MgMn6Sn6 (P6/mmm), spins alternating (0001) planes; GGA-PBEsol (remark: doubtful: it includes the strain energy of another functional's geometry); E − E_FM (FM-initialized reference) 30.53 meV per Mn atom
manganese diselenide (Pa-3, cubic), (111)-layered antiferromagnetic order; DFT-LDA (remark: doubtful: it includes the strain energy of another functional's geometry); E − E_FM (FM-initialized reference) 39.17 meV per Mn atom
Na2MnCl4 (Pbam, orthorhombic), (010)-layered antiferromagnetic order; r²SCAN (remark: doubtful: it includes the strain energy of another functional's geometry); E − E_FM (FM-initialized reference) -0.62 meV per Mn atom
Ba2Mn2OSe2F2 (I4/mmm, tetragonal), ISPIN = 1; PBE+U (remark: doubtful: it includes the strain energy of another functional's geometry); E − E_FM (FM-initialized reference) 3852 meV per Mn atom
MnC2O6 (P21/c, monoclinic), ISPIN = 1; revTPSS (remark: doubtful: it includes the strain energy of another functional's geometry); E − E_FM (FM-initialized reference) 1868 meV per Mn atom
hübnerite (manganese tungstate), ISPIN = 1; DFT-LDA (remark: doubtful: it includes the strain energy of another functional's geometry); E − E_FM (FM-initialized reference) 357.9 meV per Mn atom
barium manganese arsenide (I4/mmm, tetragonal), (100)-layered antiferromagnetic order; AM05 (remark: doubtful: it includes the strain energy of another functional's geometry); E − E_FM (FM-initialized reference) -154.8 meV per Mn atom
α-manganese(II) sulfate, (001)-layered antiferromagnetic order; GGA-PBE (remark: doubtful: it includes the strain energy of another functional's geometry); E − E_FM (FM-initialized reference) -17.10 meV per Mn atom
rubidium manganese bromide (P63/mmc, hexagonal), (0001)-layered antiferromagnetic order; LDA+U (remark: doubtful: it includes the strain energy of another functional's geometry); E − E_FM (FM-initialized reference) -49.06 meV per Mn atom
MnSbS2Br (C2/m, monoclinic), ISPIN = 1; r²SCAN (remark: doubtful: it includes the strain energy of another functional's geometry); E − E_FM (FM-initialized reference) 2635 meV per Mn atom
MnSnSe3 (R3, rhombohedral), (0001)-layered antiferromagnetic order; GGA-PBEsol (remark: doubtful: it includes the strain energy of another functional's geometry); E − E_FM (FM-initialized reference) 55.90 meV per Mn atom
hexagonal MnPtGa (P63/mmc, hexagonal), ISPIN = 1; GGA-PBEsol (remark: doubtful: it includes the strain energy of another functional's geometry); E − E_FM (FM-initialized reference) 1013 meV per Mn atom
barium manganese fluoride (Cmc21, orthorhombic), (001)-layered antiferromagnetic order; LDA+U (remark: doubtful: it includes the strain energy of another functional's geometry); E − E_FM (FM-initialized reference) -7.24 meV per Mn atom
MnSbSe2I (C2/m, monoclinic), ISPIN = 1; GGA-PBEsol; E − E_FM (FM-initialized reference) 941.7 meV per Mn atom
MnZnO2 (P3m1, trigonal), (10-10)-layered antiferromagnetic order; GGA-PBE (remark: doubtful: it includes the strain energy of another functional's geometry); E − E_FM (FM-initialized reference) -176.1 meV per Mn atom
half-Heusler MnPdSb (F-43m, cubic), ISPIN = 1; AM05 (remark: doubtful: it includes the strain energy of another functional's geometry); E − E_FM (FM-initialized reference) 1896 meV per Mn atom